Computed values

monoclinic Ba₂SrCaS₄ (P2/m) by hybrid DFT (HSE06) -> theoretical maximum bandgap in the neighbourhood of the Fermi energy 3.115 eV, theoretical energy separation between the highest filled and lowest empty states 3.115 eV
Y3Au2Al (P4/mmm), neutral Al-on-Au antisite, 24-atom cell, from the pure elements by TM (remark: doubtful: it includes the strain energy of another functional's geometry) -> ΔEf 0.81 eV
tetragonal YRu₂Zn₂C (P4/mmm) by MVS -> mean density of states in a window of roughly ±0.4 eV centred on EF 0.470 states/eV per atom
Ba2SiS4 (P21/m), Ga substituting for Si, 1 in 4 by PET-OMat-S (machine-learned potential) -> substitution energy 1.41 eV
tetragonal Ti₄NiZn (P4/mmm) by WC -> mean density of states in a window of roughly ±0.2 eV centred on EF 0.829 states/eV per atom
CsReCl6 (R-3), (11-20) surface, 9.3 Å film by DFT (PBEsol) -> theoretical energy band gap 0.00 eV
Cd2SSe (P-1), As substituting for Se (site 2 of 2), 1 in 9 by hybrid DFT (HSE06) -> theoretical maximum bandgap in the neighbourhood of the Fermi energy 0.274 eV, theoretical energy separation between the highest filled and lowest empty states 0.000 eV
Ru2Ni3PtAl6 (P4/mmm) by hybrid DFT (HSE06) -> mean density of states in a window of roughly ±0.4 eV centred on EF 0.231 states/eV per atom
rhombohedral LuBiO₂ (R3̄m), (112̄0) face, 5.1 Å thick layer by DFT (r2SCAN) -> mean density of states in a window of roughly ±0.2 eV centred on EF 0.107 states/eV per atom
Cd2Zn3S5 (C2), (100) surface, 8.8 Å film by hybrid DFT (HSE06) -> electron affinity χ 4.01 eV
Ga3AlSiO8 (Cm) by PBE0 -> theoretical maximum bandgap in the neighbourhood of the Fermi energy 5.726 eV, theoretical energy separation between the highest filled and lowest empty states 5.726 eV
tetragonal AuO (I4₁/a), F substitutional on O, 1 in every 16 substituted by DFT (r2SCAN) -> cell length a 6.833 Å, c-axis lattice parameter 9.999 Å, mean dopant-site bond length (CN = 3) 2.231 Å, relative change in volume per atom 2.163 %
hexagonal Cs₂AgAuTe₂ (P6̄m2), Ba substitutional on Cs, 1 in every 8 substituted by hybrid DFT (HSE06) (remark: doubtful: it includes the strain energy of another functional's geometry) -> substitution energy -0.29 eV
triclinic LaCu₂Zn₁₀ (P1̄), neutral interstitial O atom, 26-site supercell by hybrid DFT (HSE06) -> mean density of states in a window of roughly ±0.4 eV centred on EF 0.263 states/eV per atom
Fe2Co3Pt5 (P4/mmm), (110) surface, 7.6 Å film by DFT (r2SCAN) -> mean density of states in a window of roughly ±0.2 eV centred on EF 0.768 states/eV per atom, DOS spin polarization near EF -56.45 %, maximum local spin moment 3.425 μB
rhombohedral Ni₄ZnO₈ (R3̄m), Cu substitutional on Ni (site 1 of 2), 1 in every 8 substituted by DFT (r2SCAN) (remark: not the ground state; doubtful) -> substitution energy 1.38 eV